Calculated properties

- a shorted capacitor of wurtzite ZnO (0001) between NiAl(110) electrodes, 8 cation planes thick, CsCl-type NiAl strained to fit the film, abrupt single-domain model: PBEsol on r²SCAN+rVV10 geometries (remark: the same calculation in HSE06 missed its lab check; carriers spilled into the film in r2SCAN+rVV10, so barriers and fields reflect a pinned band edge, not the interface) electron barrier (interface that the polarization points away from) -1.07 eV, electron barrier (interface that the polarization points toward) -0.18 eV, hole barrier (interface that the polarization points away from) 1.77 eV, hole barrier (interface that the polarization points toward) 0.88 eV
- the reactant complex of the gas-phase abstraction Ir(acac)(cod) + CH3 → Ir(cyclo[CH2CH2CHCHCH2CHCHCH])(acac) + CH4, doublet; acac: acetylacetonate, cod: 1,5-cyclooctadiene: ωB97X-D3(BJ) C-H distance (bond that the reaction breaks) 1.10 Å, C-H Mayer bond order (bond that the reaction breaks) 0.94, C-H distance (bond that the reaction forms) 2.96 Å, C-H Mayer bond order (bond that the reaction forms) 0.00
- one additional H atom incorporated in an amorphous Ta75Si25 matrix, in one cell, at the most stable site, with nearby atoms Ta 1.96, Ta 1.97, Ta 1.98, Ta 2.09 Å away: r²SCAN (remark: a learned potential made the glass) Bader charge of H -0.67 e, rough partial volume of H 1.6 Å³, largest displacement of a host atom (one of Ta) 0.06 Å
- hydroxylated (-111) surface of monoclinic HfO2 with 2.3 terminal and 2.3 bridging OH groups per nm², I atom (bonded to Si, and to Hf of the surface) of intact adsorbed SiI4, coverage 0.76 per nm²: r²SCAN ΔSCF on r²SCAN+rVV10 geometries (remark: not checked against measurements; partly dissociated, with a bond stretched by over 18%; at best metastable, as a reacted form is lower) core-level I 3d5/2 binding-energy shift (relative to I bonded to Si in gaseous SiI4) -1.70 eV, initial-state part of the I 3d5/2 shift (relative to I bonded to Si in gaseous SiI4) -0.59 eV, final-state (screening) part of the I 3d5/2 shift (relative to I bonded to Si in gaseous SiI4) -1.11 eV